Simulation summary

[HSE06 on r2SCAN geometries] amorphous In-Ga-Zn oxide (In:Ga:Zn = 1:3:6), O atom (bonded to 2 Ga and 1 Zn; 3.56 Å from the defect) at an O vacancy (charge 0; the missing O was bonded to 1 In, 1 Ga and 2 Zn; nearest metals In at 1.6 Å, Ga at 1.9 Å, Zn at 2.1 Å, Zn at 2.1 Å and Zn at 3.5 Å) (remark: such values missed their lab check; a learned potential made the glass): ¹⁷O quadrupole coupling C_Q (eQV_zz/h) = 4.35 MHz
[HSE06 on r2SCAN geometries] amorphous multicomponent oxide with In, Ga and Zn cations in a mole ratio of 5:1:3, O atom (bonded to 3 In and 1 Zn; 3.73 Å from the defect) at interstitial H (charge -1; as a hydroxyl; nearest metals In at 2.3 Å, Zn at 2.5 Å, In at 2.5 Å, In at 2.7 Å and Zn at 3.0 Å) (remark: such values missed their lab check; a learned potential made the glass; metals trap two of the electrons, and in HSE06 such forms are almost never as stable as charge +1; includes a lasting rearrangement of the glass): ¹⁷O quadrupole coupling C_Q (eQV_zz/h) = 5.01 MHz
[PBEsol on HSE06 geometries] beta-Si₃N₄, rhenium at the silicon position, charge 0, spin 1/2, about Cs symmetry, nucleus: N with 2 Si at 1.70 to 1.72 Å and 1 Re at 1.89 Å, 1.89 Å from the atom with the most spin: isotropic ¹⁴N hfcc = -1.72 MHz, nitrogen-14 anisotropic hyperfine parameter (A∥ − a)/2 = 0.23 MHz, CQ(¹⁴N) = 0.72 MHz, net spin within the atom's Voronoi cell = 0.005 electrons
[PBEsol at r2SCAN's lattice] rhombohedral perovskite AlLaO₃, silicon at the aluminum position, charge +1, S6 symmetry, atom: the defect's Si, with 6 O as neighbours: largest wavenumber from the one-atom partial Hessian (rest of the lattice frozen) = 479 cm-1
[r2SCAN meta-GGA] amorphous multicomponent oxide with In, Ga and Zn cations in a mole ratio of 1:2:1, O atom (bonded to 1 In, 2 Ga and 1 Zn; 3.87 Å from the defect) at an O vacancy with one H 2.4 Å away (charge -1; as H on metal; the missing O was bonded to 3 Ga; the metals nearest to the vacant site are Ga at 1.4 Å, Zn at 2.0 Å, Ga at 2.3 Å, Zn at 3.0 Å and Ga at 3.2 Å) (remark: not checked against measurements; a learned potential made the glass; metals trap two of the electrons, and in HSE06 such forms are almost never as stable as charge +1; without the cell's charged background, about 0.2 eV higher per unit of positive charge; with the core hole its sign may differ): initial-state O 1s core-level binding energy shift relative to the O average in the defect-free film = -0.19 eV, ΔEB(O 1s, initial state) with respect to the same site in the defect-free cell = 0.04 eV
[ωB97M-V/SMD//B3LYP-D4] the aqueous cleavage of the Si-Si bond of SiH(SiH3)F-SiH3 (a cluster model of silicon) by water (helped by H3PO4), 3 further explicit waters, etchant at 1 mol/L, associative path (remark: this method missed its lab check; the change with temperature is unreliable): Gibbs free energy barrier at 80 °C (largest rise from the reactants or any preceding minimum) = 115.1 kJ mol⁻¹, log10 of the Eyring rate constant per bond (s⁻¹) at 80 °C and 1 M etchant = -4.2, Gibbs free energy barrier at 160 °C (largest rise from the reactants or any preceding minimum) = 130.9 kJ mol⁻¹, log10 of the Eyring rate constant per bond (s⁻¹) at 160 °C and 1 M etchant = -2.8
[B3LYP-D4/C-PCM] fourth transition state in the aqueous oxidation of the Ge-S bond of GeH2(OH)-SGeH3 (a cluster model of GeS2) by H2O2, 3 further explicit waters, etchant at 1 mol/L, multistep oxidation; at this point: Ge-S breaks and H transfer: Ge-S bond distance (bond to the leaving group) = 2.810 Å, magnitude of the imaginary vibrational frequency = 833 cm-1
[r2SCAN ΔSCF on r2SCAN+rVV10 geometries] O-covered Mo(110) (0.50 ML, threefold sites, 2×1), C atom (bonded to N and 2 C; one of 2 alike) of intact adsorbed benzotriazole, adsorbate coverage of 0.89 per nm² (remark: not checked against measurements): core-level C 1s binding-energy shift (relative to C bonded to N and 2 C in gaseous benzotriazole, a mean over 2 such atoms, after adding the adsorbate-free surface's work function) = -0.74 eV, initial-state part of the C 1s shift (relative to C bonded to N and 2 C in gaseous benzotriazole, a mean over 2 such atoms, after adding the adsorbate-free surface's work function) = 1.73 eV, final-state (screening) part of the C 1s shift (relative to C bonded to N and 2 C in gaseous benzotriazole, a mean over 2 such atoms, after adding the adsorbate-free surface's work function) = -2.47 eV
[r2SCAN on r2SCAN+rVV10 geometries] hydrogenated amorphous silicon, with 10% H (modelled as H12Si108), reaction Si-H + NH3 → Si-NH2 + H2 of one molecule with one Si-H bond, at one 1.51 Å bond picked for a low product, with the attacked Si bonded to 1 H and 3 Si, and the leaving H to 1 Si (remark: not checked against measurements; a learned potential made the glass; some cells of the glass have a lower form): initial-state energy (molecule next to the bond) referenced to the free gas and the bare glass = 0.21 eV
[r2SCAN with HSE06 band edges] AlGa₇As₈ (F4̄3m), fluorine at the arsenic position, ordered alloy, 16e site, 1 Al + 3 Ga neighbours at a mean 2.45 Å (remark: such peaks were too low in GaN): photoluminescence peak energy for radiative recombination of a conduction-band electron with the defect in charge state +2 = 0.48 eV
[r2SCAN meta-GGA] amorphous In-Zn oxide (In:Zn = 5:1), O atom (bonded to 3 In at 2.03 to 2.16 Å), defect-free, quenched sample 7 (remark: such values missed their lab check; a learned potential made the glass): ¹⁷O quadrupole coupling C_Q (eQV_zz/h) = 5.17 MHz, asymmetry parameter of the nuclear quadrupole interaction = 0.33
[rev-vdW-DF2] clean hexagonal La₂O₃(0001) slab, ordered monolayer of the thiol C12H26S (R-SH → RS* + H*, R = dodecyl, H* on a surface anion), 3.74 molecules per square nanometre, with 2 in the computational cell (remark: this kind of calculation missed its lab check; such tilts were far too large; includes a rearrangement of the surface): average cant angle of the tails, measured from the surface normal = 47.5 °
[HSE06 on r2SCAN geometries] P-site-doped AlP (F-43m) with 7.6×10²⁰ S atoms per cm³ (3.12% of that sublattice), periodic charge-neutral doping, pristine r2SCAN lattice constants, SOC not included (remark: not checked against measurements): doping-induced valence band edge shift (aligned at the host cores) = -0.058 eV, retained spectral weight at the valence band maximum (VBM) = 98 %, S-projected weight of the valence-band edge = 0.9 %, doping-induced conduction band edge shift (aligned at the host cores) = -0.064 eV, Bloch character retained by the conduction band edge = 99 %, sulfur character of the conduction band edge = 2.3 %
[r2SCAN meta-GGA] Pt₂Si (I4/mmm), free-standing [001] NW (diameter 0.45 nm), 6-atom Pt₄Si₂ repeat unit, axial transport at 300 K (remark: not checked against measurements; partly reconstructed from the ideal cut; gapped, so only thermal carriers conduct and the value is very unsure): ballistic Landauer conductance = 0.493 G₀, area-specific ballistic conductance G_bal/A = 0.245 ×10¹⁵ S/m², bulk-normalized ballistic conductance per area = 0.247, electrical conductivity normalized to the bulk value for the same constant relaxation time = 0.0713
[LAK on r2SCAN geometries] amorphous oxide of Ga and Zn in the atomic ratio 1:5, O atom (neighbours Zn at 1.96 Å (which has 3 O), Zn at 1.99 Å (4 O), Zn at 2.00 Å (4 O), Zn at 2.01 Å (4 O); 2.19 Å from the defect) at an O vacancy holding one H (charge 0; as H on metal; the missing O was bonded to 4 Zn; nearest metals Zn at 1.8 Å, Zn at 1.9 Å, Zn at 2.1 Å, Zn at 2.4 Å and Zn at 3.6 Å) (remark: not checked against measurements; a learned potential made the glass; this form is never the stable one in HSE06): ¹⁷O isotropic hfcc = -75.0 MHz, principal value of A(¹⁷O) with the smallest magnitude = -64.0 MHz, ¹⁷O hyperfine coupling Ayy (intermediate-magnitude principal value) = -65.0 MHz, largest-magnitude principal component of the oxygen-17 hyperfine interaction = -97.0 MHz
[r2SCAN meta-GGA] amorphous In-Ga-Zn oxide (In:Ga:Zn = 2:1:3), O atom (bonded to 1 In, 1 Ga and 1 Zn at 1.84 to 2.11 Å), defect-free, quenched sample 6 (remark: such values missed their lab check; a learned potential made the glass): ¹⁷O quadrupole coupling C_Q (eQV_zz/h) = -5.36 MHz, asymmetry parameter of the nuclear quadrupole interaction = 0.75
[r2SCAN meta-GGA] 3C-SiC (F-43m), Au on Si's site, net spin 1 μB at charge +2 and 2 μB at charge +1 (remark: one charge would lose its carrier to a band; this method missed its lab check): (2+/+) CTL above the VBM = -0.08 eV, (2+/+) CTL below the CBM = 1.80 eV
[r2SCAN+rVV10//rev-vdW-DF2] RuH(PF₃)(ads) → RuH(ads) + PF₃(ads) on mixed-terminated (Al/Ru) RuAl(110) (remark: this method puts whole depositions too far uphill; a ligand is bound by another atom than usual; the slab's lower magnetic state isn't used): reaction energy with each species adsorbed separately = 0.12 eV
[HSE06 on r2SCAN geometries] amorphous oxide of In and Ga in the atomic ratio 1:1, O atom (bonded to 2 In and 2 Ga; to 1 In and 2 Ga without the defect; 3.15 Å from the defect) at an O vacancy holding two H (charge 0; as two H on metals; the missing O was bonded to 2 In and 1 Ga; nearest metals Ga at 1.7 Å, In at 2.2 Å, In at 2.2 Å, In at 3.6 Å and Ga at 3.7 Å) (remark: such values missed their lab check; a learned potential made the glass): ¹⁷O quadrupole coupling C_Q (eQV_zz/h) = 3.75 MHz
[DD-r2SCAN] rutile SnO₂ (P4₂/mnm), complex of hydrogen in an interstitial position and zinc at the tin position, global-minimum configuration found for each charge state (remark: not checked against measurements): algebraically smallest eigenvalue of Pij, the elastic dipole tensor, in the -1 charge state with EF at the valence-band edge (positive if the crystal expands) = 0.6 eV, intermediate principal value of the force dipole tensor (elastic dipole, positive for dilation of the crystal) in the -1 charge state, EF at the valence band top = 3.9 eV, largest principal value of the elastic dipole tensor in charge state -1 with the Fermi level at the VBM (positive for lattice expansion) = 6.8 eV
[r2SCAN+rVV10] freestanding HfO₂ membrane with (1̄01) faces and 8 cation layers, derived from the monoclinic P21/c polymorph, H₂O adsorbed on both faces, 3 per 35 Å² on each (remark: not checked against measurements): ⟨q_Bader⟩ of cations in cation layer 1 (surface layer = 1, average of both faces) = 2.67 e, ⟨q_Bader⟩ of cations in cation layer 2 (surface layer = 1, average of both faces) = 2.65 e, ⟨q_Bader⟩ of cations in cation layer 3 (surface layer = 1, average of both faces) = 2.65 e, ⟨q_Bader⟩ of cations in cation layer 4 (surface layer = 1, average of both faces) = 2.65 e
[HSE06 band edges on the r2SCAN+rVV10 line-up] short-circuited W(110)/HfO₂(001)/W(110) capacitor with a polar Pca2_1 film, 8 cation planes thick, bcc W strained to fit the film, abrupt single-domain model, polarization counted from cubic fluorite, with 1/2 H added for each outermost cation at its top interface, polarized away from the top interface (remark: this method missed its lab check): electron barrier height for polarization directed away from the interface = 2.46 eV, electron barrier Φe at the interface with positive bound polarization charge = 2.77 eV, hole Schottky barrier height with polarization pointing away from the interface = 3.69 eV, p-type SBH (polarization into the interface) = 3.38 eV
[r2SCAN meta-GGA] amorphous In-Ga-Zn oxide (In:Ga:Zn = 2:3:1), O atom (bonded to 3 In and 1 Ga; 2.48 Å from the defect) at interstitial H (charge -1; as H on metal; nearest metals Ga at 1.7 Å, In at 2.2 Å, Ga at 2.8 Å, Zn at 2.9 Å and In at 3.0 Å) (remark: not checked against measurements; a learned potential made the glass; usually not the lowest form at this charge; includes a lasting rearrangement of the glass; without the cell's charged background, about 0.2 eV higher per unit of positive charge; with the core hole its sign may differ): initial-state O 1s core-level binding energy shift relative to the O average in the defect-free film = -0.07 eV, ΔEB(O 1s, initial state) with respect to the same site in the defect-free cell = 0.18 eV
[r2SCAN+rVV10 on rescaled r2SCAN geometries] RhAl (Pm-3m), interstitial Br, most stable site, Br next to 2 Al and 4 Rh, Br taken from Br2 gas (remark: not checked against measurements; the small cell strains the interstitial, raising its energy): solution energy E_sol excluding zero-point energy = 9.44 eV, ΔE_sol (with r2SCAN ZPE correction) = 9.47 eV